DFT results

Task: estimate the HSE06 hybrid DFT result for the Hf_Al-Hf_Al complex in α-alumina (charge -1, spin 1/2, about Ci symmetry, nucleus: Al with 6 O at 1.84 to 2.00 Å, 2.91 Å from the atom with the most spin, mean of 2 alike) (remark: the isotropic part lacks core polarization).
Answer: principal ²⁷Al hyperfine value (smallest in size) 8.53 MHz, principal ²⁷Al hyperfine value (middle in size) 8.92 MHz and principal ²⁷Al hyperfine value (largest in size) 9.88 MHz

Q: What does HSE06 hybrid DFT give for the point defect Ir_Al in AlN (aluminum nitride) (charge -2, spin 1, about C3v symmetry, nucleus: Al with 4 N at 1.82 to 1.91 Å, 3.48 Å from the atom with the most spin, mean of 3 alike) (remark: the isotropic part lacks core polarization)?
A: The principal ²⁷Al hyperfine value (smallest in size) is -1.90 MHz, the principal ²⁷Al hyperfine value (middle in size) is -2.68 MHz and the principal ²⁷Al hyperfine value (largest in size) is -3.05 MHz.